(111) surface of silicon with every outermost atom terminated by a single hydrogen atom, etch step (*Si)Si(OH)3 + H2O(g) → *SiH + Si(OH)4(g) (H2O breaking the last Si-Si back bond; once the site has reacted with 2 H2O), computational cell spanning 1.15 nm² in the surface plane by r2SCAN+rVV10 (remark: may include the relief of strain in an etched pit) → change in the cell's outward dipole (after the step, with any gaseous product gone, from the surface before the step) -0.15 e Å
amorphous SiO2 with 4.1 × 10¹⁴ Si-CH3 groups/cm², etch step (*O)3Si(CH3) + HF(g) → (*O)2SiF(CH3) + *OH (HF breaking the Si-O back bond), surface Si with pre-reaction bonds to O of 1.62, 1.64 and 1.67 Å and to C of 1.85 Å, of which the 1.62 Å one breaks, lateral cell area 1.45 nm² by r2SCAN+rVV10 (remark: may include the release of crowding strain; one patch of a glass that a learned potential made; one site of one small amorphous model) → change in the cell's outward dipole (with the products adsorbed, from the surface before the step) 0.04 e Å